First-principles data

With PBEsol, we obtain for a sheet of Pb2SO (remark: doubtful: it includes the strain energy of another functional's geometry) an energy of mixing from PbO and PbS as such sheets of 280.0 meV/atom.